DFT results

ordered In0.5Ga0.5Te [P6_3mc] by DFT (r2SCAN) -> formation energy -0.4 eV/atom
GdMoO4 [C2/c] by r2SCAN+U -> formation energy -2.9 eV/atom
Mg2CdIn6Ge3P12 [I-42m] by DFT (r2SCAN) -> formation energy -0.3 eV/atom
CuScInS4 [Imma] by r2SCAN+rVV10 (remark: the magnetic order is undecided) -> magnetic moment 0.0 μB/atom
Rb3Te [Pnma] by DFT (r2SCAN) -> shear modulus 3 GPa, Young's modulus 8 GPa
Hf3SiO8 [C2] by DFT (r2SCAN) -> formation energy -3.6 eV/atom
alpha-Ga4GeO8 [C2/m], temperature: 300 by Boltzmann equation in PET-MAD, on a structure that the potential relaxed and DFT didn't -> share of the lattice thermal conductivity that is tunnelling between modes at 300 K by the Boltzmann equation in a learned potential 2.52 %, share of the heat-carrying phonons' scattering that is by four-phonon collisions at 300 K by the Boltzmann equation in a learned potential 4.7 %, free path beyond which half of the heat is carried at 300 K by the Boltzmann equation in a learned potential 50.0 nm, lattice thermal conductivity along a at 300 K by the Boltzmann equation in a learned potential 9.03 W/(m K), lattice thermal conductivity along b at 300 K by the Boltzmann equation in a learned potential 22.33 W/(m K), lattice thermal conductivity along c at 300 K by the Boltzmann equation in a learned potential 12.83 W/(m K)
MgB2C2 [Pbcn] by DFT (r2SCAN) -> volume 9 Å³/atom
BaBAsO5 [P3121] by DFT (r2SCAN) -> density 4.56 g/cm³, energy above competing phases -17 meV/atom, cohesive energy 5.52 eV/atom
Cs2TlCuGeTe4 [P2_12_12_1], temperature: 300 by Boltzmann equation in PET-MAD, on a structure that the potential relaxed and DFT didn't -> share of the lattice thermal conductivity that is tunnelling between modes at 300 K by the Boltzmann equation in a learned potential 52.82 %, share of the heat-carrying phonons' scattering that is by four-phonon collisions at 300 K by the Boltzmann equation in a learned potential 12.1 %, free path beyond which half of the heat is carried at 300 K by the Boltzmann equation in a learned potential 8.4 nm, lattice thermal conductivity along a at 300 K by the Boltzmann equation in a learned potential 0.17 W/(m K), lattice thermal conductivity along b at 300 K by the Boltzmann equation in a learned potential 0.23 W/(m K), lattice thermal conductivity along c at 300 K by the Boltzmann equation in a learned potential 0.19 W/(m K)
YAg3Te3 [R-3], bands: hse06, direction: fastest, kelvin: 300, field: 100, length: 50 by ensemble Monte Carlo (on r2SCAN's valleys corrected by HSE06) -> maximum drift velocity of electrons 0.32 10⁷ cm/s, field at which electrons reach 90% of their maximum velocity 9.2 kV/cm, field at the electrons' peak velocity 15 kV/cm, fall of the electrons' velocity between the field of its maximum and twice that field 21 %, drift velocity of electrons at 100 kV/cm 0.24 10⁷ cm/s, mean energy of electrons at 100 kV/cm 0.170 eV
Hg2TaNbH2S4 [P-6m2] by DFT (r2SCAN) -> electron-phonon coupling λ with 0.05 electrons per atom in r2SCAN 1.07, logarithmic mean energy of the phonons that couple with 0.05 electrons per atom in r2SCAN 16.8 meV, superconducting temperature by anisotropic theory with 0.05 electrons per atom in r2SCAN 15.8 K, superconducting temperature with 0.05 electrons per atom in r2SCAN 14.2 K
ZnAl2SnN4 [I-4] by hybrid DFT (HSE06) -> complexity factor of the holes in HSE06 1.6, hole mass in HSE06, in the lightest direction 1.08 mₑ, hole mass in HSE06, in the heaviest direction 1.36 mₑ, least vertical distance from the holes' band to the next, near its edge, in HSE06 0.02 eV, assured complexity factor of the holes in HSE06 1.6, assured density-of-states mass of the holes in HSE06 1.73 mₑ
Hg2Re3O12 [P-3] by DFT (r2SCAN) -> volume 22 Å³/atom
ThTe2S(110) slab [Cmcm] by r2SCAN+rVV10 -> surface energy 0.2 J/m2
KNaAl2Bi2Sb6 [Pmn2_1], temperature: 300 by Boltzmann equation in r2SCAN+rVV10 -> mean lattice thermal conductivity at 300 K by the Boltzmann equation in r2SCAN 0.89 W/(m K), lattice thermal conductivity in its worst direction at 300 K by the Boltzmann equation in r2SCAN 0.46 W/(m K), ratio of the best direction's lattice thermal conductivity to the worst's at 300 K by the Boltzmann equation in r2SCAN 3.74, mean width of the phonons, as a share of their frequency, at 300 K by the Boltzmann equation in r2SCAN 2.69 %, share of the lattice thermal conductivity that is tunnelling between modes at 300 K by the Boltzmann equation in r2SCAN 9.46 %
Ba2Hf2Ge3O12 [I41/acd] by DFT (r2SCAN) -> magnetic moment 0.0 μB/atom
MgAl3GeN5 [C222_1] by DFT (r2SCAN) -> largest coupling of a longitudinal thickness vibration 1.3 %, largest longitudinal piezoelectric strain coefficient 1.9 pC/N, largest longitudinal piezoelectric stress coefficient 0.63 C/m², largest transverse coefficient e31,f of a clamped film 0.62 C/m², largest longitudinal piezoelectric voltage coefficient 24.9 mV m/N, largest harvesting figure e31,f²/ε 5.1 GPa
Mg2NiO3 [P6_3/mmc] by r2SCAN+U -> largest atomic moment 1.67 μB, magnetisation 0.00 T, lead of parallel spins over the best other order -41 meV per magnetic atom
Mg2PdZnGe2 [P-4m2] by DFT (r2SCAN) -> density 5.78 g/cm³, energy above competing phases 46 meV/atom, states at Fermi level 0.28 per eV per atom
K5CuO2(O2) [C2/c] by r2SCAN+U -> volume 20 Å³/atom
HgIn2Se2 [P-3m1] by r2SCAN+rVV10 (remark: with spin-orbit coupling) -> energy above competing phases 53 meV/atom
Nb5TcNi2B6 [Cm] by DFT (PBEsol) -> density 8.20 g/cm³, energy above competing phases 19 meV/atom, states at Fermi level 0.47 per eV per atom
MoO3-II [P21/m] by an optimally tuned hybrid (PBE-based) -> tuned share of exact exchange at short range 19.1 %, spread of the Wannier function that it's tuned on 1.06 Å²